Calculated properties

Q: What does r²SCAN give for Ca2In4S7O [R3m]?
A: The ε(0) is 13.2.